DFT results

Compound & Method & Valence band discontinuity ΔE$_v$ (positive if higher in the film) [eV] & Conduction band discontinuity ΔE$_c$ (positive if higher in the film) [eV] \\
\hline
P-3m1 MgBr2(0001) on P63/mmc ScAl3C3(0001) & r2SCAN+rVV10 with HSE06 band edges & -5.61 & -0.877 \\
P-4m2 InGaAs$_2$(100) [zincblende (110)]/P4$_2$/mnm GeO$_2$(110) interface, coincidence cell 2 & r2SCAN+rVV10 with HSE06 band edges & 3.06 & -0.131 \\
P-3m1 SrMg$_2$Sb$_2$(0001)/P-3m1 La$_2$O$_3$(01-11) interface, coincidence cell 2 & r2SCAN+rVV10 with HSE06 band edges & 3.53 & -0.448 \\
P-3m1 SnSe$_2$(0001)/P-3m1 Ba$_5$Ta$_4$O$_{15}$(0001) interface & r2SCAN+rVV10 with HSE06 band edges & -0.192 & -3.27 \\